{"formula": "L12 Ni3Sn", "xc": "AM05", "lowest optical phonon frequency at Γ (imaginary shown as negative) [1/cm]": 150.3}
{"formula": "Be2Zn3CdSe2Te4", "sg": "C2, No. 5", "xc": "vdW-DF2", "mean atomic volume [Å^3/atom]": 28.2}
{"formula": "Li2SnO3", "sg": "C2/c, No. 15", "xc": "HSE", "calculated band gap [eV]": 4.06}
{"formula": "Ta3In", "sg": "P4/mmm, No. 123", "case": "+2.4% uniaxial strain along [001], other dimensions held", "xc": "GGA-PBEsol", "DOS near EF (about ±0.2 eV) [states/eV per atom]": 0.544, "mean Fermi velocity ⟨vF⟩ [10⁵ m/s]": 3.773, "Drude ħω_p (rms average over x, y and z) [eV]": 3.798, "intraband plasma frequency ωp (E ∥ ab) [eV]": 4.276, "c-axis Drude plasma frequency [eV]": 2.592, "(ρλ)_avg over directions [10⁻¹⁶ Ω m²]": 16.96}
{"formula": "ordered Ta0.5Nb1.5Ni", "sg": "Amm2, No. 38", "case": "-2.4% biaxial strain in the (100) plane", "xc": "GGA-PBEsol", "DOS near EF (about ±0.2 eV) [states/eV per atom]": 0.818, "energy relative to the unstrained structure [meV/atom]": 7.908, "⟨σ∥⟩ (tension positive) [GPa]": -3.044}
{"formula": "Nb2MoZn", "sg": "P4/mmm, No. 123", "case": "-2.25% uniaxial strain along [110], other dimensions held", "xc": "HSE", "remark": "without LO-TO splitting", "highest optical phonon frequency at Γ [1/cm]": 266}
{"formula": "Mo2WB6", "sg": "R-3m, No. 166", "xc": "HISS", "calculated band gap [eV]": 0.00}
{"formula": "Rb3Cd2Cl7", "sg": "I4/mmm, No. 139", "xc": "HISS+SOC", "elastic tensor component C33 [GPa]": 43.76, "elastic tensor component C44 [GPa]": 7.72, "Poisson's ratio νH in the Hill approximation": 0.314, "vL (polycrystal) [km s⁻¹]": 3.445, "polycrystalline shear wave velocity [km s⁻¹]": 1.794, "Debye temperature from elastic wave velocities [K]": 192.2}